TiN (titanium mononitride) in #225, vacancy-mediated La diffusion, replacing titanium, with a titanium-site vacancy as its partner by r²SCAN (remark: not checked against measurements; activation energies built on it missed their lab check) => migration barrier in all three dimensions 3.47 eV, highest transition-state energy among the impurity hops, referenced to the ground-state impurity–vacancy complex 2.27 eV
amorphous oxide with a metal composition of In:Ga:Zn = 2:1:1, In atom (bonded to 5 O; to 6 O without the defect; 3.24 Å from the defect) at interstitial H (charge -1; as a hydroxyl; nearest metals Zn at 2.6 Å, In at 2.7 Å, In at 3.0 Å, In at 3.1 Å and In at 3.1 Å) by HSE06 on r²SCAN geometries (remark: such values missed their lab check, which had only other elements; a learned potential made the glass; metals trap two of the electrons, and in HSE06 such forms are almost never as stable as charge +1; includes a lasting rearrangement of the glass) => ¹¹⁵In NQCC (C_Q) 328 MHz
wurtzite zinc(II) oxide in #186, pair made of Ag at the Zn position and N at the O position, charge +2, C1 but nearly Cs symmetry, local vibrational mode: the only one, mainly a stretch of O-N by HSE06 at r²SCAN's lattice (remark: its lab check passed, but had no case like this) => harmonic wavenumber 1461 cm⁻¹
Hf(NMe2)4 adsorbed on hydroxylated monoclinic ZrO2(-111), with 2.3 terminal OH, 2.3 bridging OH and 2.3 H2O per nm², adsorbed without dissociation, 0.75/nm² by r²SCAN+rVV10 (remark: partly dissociated, with a bond stretched by over 18%; at best metastable, as a reacted form is lower in r2SCAN+rVV10; a bond of the surface opens) => distortion energy of the surface on adsorption 2.34 eV, molecular deformation energy on adsorption 3.89 eV, adsorbate-slab interaction energy, excluding deformation energies -7.99 eV, nonlocal dispersion component of E_ads -1.21 eV